## K3MoO5 [P-3m1]
r2SCAN+U results
total magnetic moment per atom: 0.0 μB per atom